Calculated properties

crystal & symmetry & system & method & remark & result \\
\hline
La$_2$TeS$_2$ & P$\bar{3}$m1 & p-type transport & HSE06 + SOC & - & absolute Seebeck coefficient S(T = 900 K) at doping level N = 1e+18 cm⁻³ 699 μV/K; absolute Seebeck coefficient S(T = 900 K) at doping level N = 1e+19 cm⁻³ 501 μV/K; absolute Seebeck coefficient S(T = 900 K) at doping level N = 1e+20 cm⁻³ 310 μV/K; absolute Seebeck coefficient S(T = 900 K) at doping level N = 1e+21 cm⁻³ 143 μV/K \\
TaNiTe$_5$ & Cmcm & p-type transport & r2SCAN + SOC & The undoped crystal's own electrons and holes change the coefficient by 10 μV/K or more up to 10²¹ per cm³ at 300 K, up to 10²¹ at 600 K and up to 10²¹ at 900 K, and the second set's often at heavier doping and lower temperature too. Those values, of which some even have their sign reversed, hang on the overlap, and on giving electrons and holes the same relaxation time. r2SCAN can close a real gap. HSE06 gives these bands no gap & absolute Seebeck coefficient S(T = 900 K) at doping level N = 1e+18 cm⁻³ -4 μV/K; absolute Seebeck coefficient S(T = 900 K) at doping level N = 1e+19 cm⁻³ -4 μV/K; absolute Seebeck coefficient S(T = 900 K) at doping level N = 1e+20 cm⁻³ -4 μV/K; absolute Seebeck coefficient S(T = 900 K) at doping level N = 1e+21 cm⁻³ -2 μV/K \\
hexagonal perovskite Ba$_3$MgSb$_2$O$_9$ & - & free carriers (electrons) & HSE06 + SOC & - & absolute Seebeck coefficient S(T = 900 K) at doping level N = 1e+18 cm⁻³ -518 μV/K; absolute Seebeck coefficient S(T = 900 K) at doping level N = 1e+19 cm⁻³ -322 μV/K; absolute Seebeck coefficient S(T = 900 K) at doping level N = 1e+20 cm⁻³ -141 μV/K \\
MgBeSi$_2$As$_4$ & I$\bar{4}$ & free carriers (electrons) & r2SCAN + SOC & - & absolute Seebeck coefficient S(T = 900 K) at doping level N = 1e+18 cm⁻³ -645 μV/K; absolute Seebeck coefficient S(T = 900 K) at doping level N = 1e+19 cm⁻³ -449 μV/K; absolute Seebeck coefficient S(T = 900 K) at doping level N = 1e+20 cm⁻³ -266 μV/K; absolute Seebeck coefficient S(T = 900 K) at doping level N = 1e+21 cm⁻³ -124 μV/K \\
trirutile Li$_2$GeF$_6$ & - & free carriers (electrons) & HSE06 + SOC & - & absolute Seebeck coefficient S(T = 900 K) at doping level N = 1e+18 cm⁻³ -609 μV/K; absolute Seebeck coefficient S(T = 900 K) at doping level N = 1e+19 cm⁻³ -412 μV/K; absolute Seebeck coefficient S(T = 900 K) at doping level N = 1e+20 cm⁻³ -221 μV/K; absolute Seebeck coefficient S(T = 900 K) at doping level N = 1e+21 cm⁻³ -69 μV/K \\
β-TeO$_3$ & - & p-type transport & HSE06 + SOC & - & absolute Seebeck coefficient S(T = 900 K) at doping level N = 1e+18 cm⁻³ 862 μV/K; absolute Seebeck coefficient S(T = 900 K) at doping level N = 1e+19 cm⁻³ 664 μV/K; absolute Seebeck coefficient S(T = 900 K) at doping level N = 1e+20 cm⁻³ 465 μV/K; absolute Seebeck coefficient S(T = 900 K) at doping level N = 1e+21 cm⁻³ 268 μV/K \\
HfSiSe & P4/nmm & free carriers (electrons) & r2SCAN + SOC & The undoped crystal's own electrons and holes change the coefficient by 10 μV/K or more up to 10²¹ per cm³ at 300 K, up to 10²¹ at 600 K and up to 10²¹ at 900 K, and the second set's often at heavier doping and lower temperature too. Those values, of which some even have their sign reversed, hang on the overlap, and on giving electrons and holes the same relaxation time. r2SCAN can close a real gap. HSE06 gives these bands no gap & absolute Seebeck coefficient S(T = 900 K) at doping level N = 1e+18 cm⁻³ -2 μV/K; absolute Seebeck coefficient S(T = 900 K) at doping level N = 1e+19 cm⁻³ -2 μV/K; absolute Seebeck coefficient S(T = 900 K) at doping level N = 1e+20 cm⁻³ -2 μV/K; absolute Seebeck coefficient S(T = 900 K) at doping level N = 1e+21 cm⁻³ -6 μV/K \\
InCl$_3$ & C2/m & free carriers (electrons) & HSE06 + SOC & - & absolute Seebeck coefficient S(T = 900 K) at doping level N = 1e+18 cm⁻³ -568 μV/K; absolute Seebeck coefficient S(T = 900 K) at doping level N = 1e+19 cm⁻³ -371 μV/K; absolute Seebeck coefficient S(T = 900 K) at doping level N = 1e+20 cm⁻³ -192 μV/K; absolute Seebeck coefficient S(T = 900 K) at doping level N = 1e+21 cm⁻³ -89 μV/K \\
wollastonite (CaSiO3) & P-1 & electrons & HSE06 + SOC & - & absolute Seebeck coefficient S(T = 900 K) at doping level N = 1e+18 cm⁻³ -545 μV/K; absolute Seebeck coefficient S(T = 900 K) at doping level N = 1e+19 cm⁻³ -348 μV/K; absolute Seebeck coefficient S(T = 900 K) at doping level N = 1e+20 cm⁻³ -165 μV/K \\
Ba$_3$SrSn$_2$ & Ibam & p-type transport & HSE06 + SOC & - & absolute Seebeck coefficient S(T = 900 K) at doping level N = 1e+18 cm⁻³ 43 μV/K; absolute Seebeck coefficient S(T = 900 K) at doping level N = 1e+19 cm⁻³ 143 μV/K; absolute Seebeck coefficient S(T = 900 K) at doping level N = 1e+20 cm⁻³ 190 μV/K; absolute Seebeck coefficient S(T = 900 K) at doping level N = 1e+21 cm⁻³ 64 μV/K \\
C$_2$H$_3$CuN$_4$S & P2$_1$/c & free carriers (electrons) & r2SCAN + SOC & The electrons are so heavy that they may hop rather than move in bands, which the calculation assumes & absolute Seebeck coefficient S(T = 900 K) at doping level N = 1e+18 cm⁻³ -826 μV/K; absolute Seebeck coefficient S(T = 900 K) at doping level N = 1e+19 cm⁻³ -628 μV/K; absolute Seebeck coefficient S(T = 900 K) at doping level N = 1e+20 cm⁻³ -429 μV/K; absolute Seebeck coefficient S(T = 900 K) at doping level N = 1e+21 cm⁻³ -228 μV/K \\
Ba$_3$Si$_4$ & P4$_2$/mnm & p-type transport & HSE06 + SOC & - & absolute Seebeck coefficient S(T = 900 K) at doping level N = 1e+18 cm⁻³ -177 μV/K; absolute Seebeck coefficient S(T = 900 K) at doping level N = 1e+19 cm⁻³ -147 μV/K; absolute Seebeck coefficient S(T = 900 K) at doping level N = 1e+20 cm⁻³ 152 μV/K; absolute Seebeck coefficient S(T = 900 K) at doping level N = 1e+21 cm⁻³ 141 μV/K \\
beta-KSiH3 & Pnma & electrons & r2SCAN + SOC & - & absolute Seebeck coefficient S(T = 900 K) at doping level N = 1e+18 cm⁻³ -725 μV/K; absolute Seebeck coefficient S(T = 900 K) at doping level N = 1e+19 cm⁻³ -528 μV/K; absolute Seebeck coefficient S(T = 900 K) at doping level N = 1e+20 cm⁻³ -338 μV/K; absolute Seebeck coefficient S(T = 900 K) at doping level N = 1e+21 cm⁻³ -176 μV/K \\
GaF3 & R-3c & holes & r2SCAN + SOC & The holes are so heavy that they may hop rather than move in bands, which the calculation assumes & absolute Seebeck coefficient S(T = 900 K) at doping level N = 1e+18 cm⁻³ 940 μV/K; absolute Seebeck coefficient S(T = 900 K) at doping level N = 1e+19 cm⁻³ 742 μV/K; absolute Seebeck coefficient S(T = 900 K) at doping level N = 1e+20 cm⁻³ 544 μV/K; absolute Seebeck coefficient S(T = 900 K) at doping level N = 1e+21 cm⁻³ 345 μV/K \\
BiScS$_3$ & P2$_1$/m & free carriers (electrons) & HSE06 + SOC & - & absolute Seebeck coefficient S(T = 900 K) at doping level N = 1e+18 cm⁻³ -638 μV/K; absolute Seebeck coefficient S(T = 900 K) at doping level N = 1e+19 cm⁻³ -441 μV/K; absolute Seebeck coefficient S(T = 900 K) at doping level N = 1e+20 cm⁻³ -244 μV/K; absolute Seebeck coefficient S(T = 900 K) at doping level N = 1e+21 cm⁻³ -56 μV/K \\
BiAuOS & C2/m & p-type transport & r2SCAN + SOC & The undoped crystal's own electrons and holes change the coefficient by 10 μV/K or more up to 10²⁰ per cm³ at 300 K, up to 10²⁰ at 600 K and up to 10²⁰ at 900 K, and the second set's often at heavier doping and lower temperature too. Those values hang on the overlap, and on giving electrons and holes the same relaxation time. r2SCAN can close a real gap. HSE06 gives these bands a gap of 0.03 eV & absolute Seebeck coefficient S(T = 900 K) at doping level N = 1e+18 cm⁻³ 46 μV/K; absolute Seebeck coefficient S(T = 900 K) at doping level N = 1e+19 cm⁻³ 50 μV/K; absolute Seebeck coefficient S(T = 900 K) at doping level N = 1e+20 cm⁻³ 78 μV/K; absolute Seebeck coefficient S(T = 900 K) at doping level N = 1e+21 cm⁻³ 65 μV/K \\